Computed values

SiO2(101) (α-cristobalite, 4.9 single silanols/nm²), reaction O-AlMeCl* + H2O → O-AlMe(OH)* + HCl (co-reactant's ligand exchange; following O-H* + AlMe2Cl → O-AlMeCl* + CH4; the grafted Al is bonded to one O and one OH of the surface), 1.63 nm² cell / HSE06-D3(BJ)//r2SCAN+rVV10 / calculated gap of the thin slab with its surface states (before the step): 6.39 eV / highest occupied level of the slab (before the step, relative to vacuum): -7.99 eV / lowest unoccupied level of the slab (before the step, relative to vacuum): -1.60 eV / calculated gap of the thin slab with its surface states (after the step, with any gaseous product gone): 6.41 eV / highest occupied level of the slab (after the step, with any gaseous product gone, relative to vacuum): -7.71 eV / lowest unoccupied level of the slab (after the step, with any gaseous product gone, relative to vacuum): -1.30 eV